gas-phase abstraction Ir(EtCp)(chd) + H → Ir(cyclo[C(CHCH3)CHCHCHCH])(chd) + H2, chd: 1,3-cyclohexadiene by r2SCAN-D4//ωB97X-D3(BJ) (remark: the same calculation in ωB97M-V missed its lab check on activation energies) => activation enthalpy at 298 K relative to the separated reactants on the doublet surface -10.3 kJ/mol
AlEt3 adsorbed on Ge(100)-(2×1), with one Cl on each dimer atom, non-dissociative adsorption, θ = 0.78 nm⁻² by r2SCAN+rVV10 (remark: at best metastable, as a reacted form is lower in r2SCAN+rVV10) => surface distortion energy 0.03 eV, energy cost of distorting the adsorbate from its free geometry to its adsorbed geometry 0.06 eV, interaction energy between the deformed adsorbate and the deformed surface -0.65 eV, change in nonlocal dispersion energy on adsorption -0.39 eV
unsupported w-GaN(0001) film (P6_3mc, 10 cation layers), uncovered surfaces by PBEsol on r2SCAN+rVV10 geometries (remark: not checked against measurements; the relaxation didn't fully converge; unsure, as the film's gap is nearly or fully closed in r2SCAN+rVV10) => vacuum-level shift on going from the negatively to the positively polarised face -1.92 eV
BH⁻ formation through loss of neutral OH in DEA to gaseous BH(OH) by PBE0-D3(BJ)//ωB97X-D3(BJ) (remark: not checked against measurements) => E_th (thermochemical, 0 K) 5.44 eV
c-Si, Zn–F defect pair (Zn_Si–F_i), +1 charge state, spin-1, near-Cs symmetry by DD-PBE0 on HSE06 geometries (remark: the ground state is unsure; not fully relaxed; sensitive to the k-mesh) => combined contribution of all fluorine atoms to the net spin magnetisation 0.02 electrons, combined contribution of all silicon atoms to the net spin magnetisation 1.78 electrons, combined contribution of all zinc atoms to the net spin magnetisation 0.20 electrons
Si dangling bond (backed by two N and one O) near the interface of SiO2 on Si3N4, 0.7 Å into the amorphous Si3N4 from interface 2, total charge 0, reaction: Si-H → bare Si + H on a nearby anion by RPBE + transition-state theory with a kT/h prefactor (remark: one path at one site in one model; more than one step, with one saddle converged; not checked against measurements) => decadic logarithm of the forward rate constant in 1/s, corrected for zero-point energy, at 125 °C -11.8, decadic logarithm of the forward rate constant in 1/s, corrected for zero-point energy, at 400 °C -1.5, decadic logarithm of the ZPVE-corrected rate constant of the reverse reaction in s⁻¹ at 125 °C -6.4, decadic logarithm of the ZPVE-corrected rate constant of the reverse reaction in s⁻¹ at 400 °C 1.7
isolated Ca⁰–Ru⁰ atom pair, lowest-lying state found, unrestricted orbitals by scalar-relativistic Hartree-Fock (remark: unlike r2SCAN's) => N_α − N_β at R = 1.6 Å 2
Σ9 (110) twist grain boundary in fcc Rh by DFT-r2SCAN (remark: not checked against measurements; the cut leaves faces that lie above the crystal's plain ones) => work of separation into two free surfaces 3.89 J/m2
an antiparallel bilayer of WSe2 in AbA CbC stacking, sites lettered from the bottom, anions in capitals by optB86b-vdW (remark: not checked against measurements; sensitive to the choice of valence shells) => total energy referenced to the AbA BaB-stacked structure 25.08 meV per unit cell, perpendicular distance between facing atomic planes of neighbouring layers 3.306 angstrom
In-substituted wurtzite AlN (8.33% cation-site substitution), (0001) film, -2% biaxial strain, one Al44In4N48 SQS by r2SCAN+rVV10 (remark: not checked against measurements) => longitudinal wave velocity along the c axis at constant electric displacement 10.73 km/s
aqueous conversion of [YF3(OH)(H2O)2]⁻ (distorted octahedral, singlet) to [YF3(OH)(H2O)3]⁻ (capped trigonal prismatic, singlet), balancing H2O in the liquid state by ωB97M-V/SMD//B3LYP-D4 with no outer waters (remark: not checked against measurements) => ΔG⦵ at 25 °C 25.1 kJ/mol
non-crystalline InGaZnO4, O atom (bonded to 1 In and 3 Zn; 3.09 Å from the defect) at an O vacancy holding two H (charge +2; as one H on metal and a hydroxyl; the missing O was bonded to 2 In and 1 Zn; nearest metals In at 2.0 Å, In at 2.3 Å, Zn at 2.7 Å, Ga at 3.4 Å and Ga at 3.6 Å) by HSE06 on r2SCAN geometries (remark: such values missed their lab check; a learned potential made the glass; the structure isn't a minimum in HSE06) => ¹⁷O C_Q -1.02 MHz
same-side Se divacancy in free-standing single-layer 1T-SnSe2 by r2SCAN+rVV10 (remark: a shallow level, mostly set by the cell's size; depends on the cell's size; such values missed their lab check) => transition level ε(2+/1+) measured from the VBM 0.28 eV, transition level ε(2+/1+) measured down from the CBM 0.83 eV, ε(+2/+1) − E_vac -6.06 eV
ligand-exchange equilibrium [CrO2(OH)2] + HF ⇌ [CrO2F(OH)] + H2O in water by r2SCAN-D4/SMD//B3LYP-D4 with no outer waters (remark: not checked against measurements, and ωB97M-V/SMD's mean absolute error on binding constants is 8.1 log units) => log_10 K (25 °C) 1.6
Si(nPr)Cl3 adsorbed on bare θ-TaN(0001), ending in Ta, coverage 1.12 per nm², reacted: split into SiC3H7 (on Ta) and 3 × Cl (on Ta), 3 Si-Cl bonds opened by r2SCAN+rVV10 (remark: this method missed its lab check; the surface is metastable, as it has a lower form; other products may be lower) => E_ads for reactive adsorption from the gas phase (negative if exothermic) -7.58 eV
WO3 (No. 14), Ti interstitial by DFT-r2SCAN => nearest-neighbor Ti-O distance (charge state +4) 1.93 angstrom